First-principles data

At the revPBE0 level, Pb4SeSnTe4 (C2/m) shows an enthalpy of mixing ΔH_mix from the C2/m end members Pb5SeTe4 and Sn5SeTe4 of -0.659 meV atom⁻¹.